Calculated properties

## intermetallic BaRhAl4 (No. 51)
r²SCAN results
B0: 59 GPa

## yttrium scandium oxide YSc2O4 (No. 62)
r²SCAN results
theoretical density: 4.98 g/cm3
formation energy with respect to competing phases: 66 meV/atom

## KAsF6 (R-3)
G0W0 with spin-orbit coupling results
calculated electronic band gap: 11.08 eV

## Nb2CuAl3 (R-3m), neutral Cu vacancy, Cu-rich
r²SCAN results
energy of formation: 2.07 eV

## monoclinic Cr3Te4
r²SCAN results
cell volume per atom: 25.1 Å^3/atom

## MgZr3C2N2 (No. 115)
r²SCAN results
theoretical density: 5.91 g/cm3
formation energy with respect to competing phases: 62 meV/atom
cohesive energy: 6.70 eV/atom
density of states at the Fermi level: 0.07 per eV per atom

## KTiW3Si8N16 (No. 38), (100) surface
the study of adsorption in HSE06+D4 (starting from r²SCAN's structures) results
E_ads(O) from HSE06+D4: 2.97 eV

## Be2SbI (No. 122)
HSE06 results
calculated electronic band gap: 2.42 eV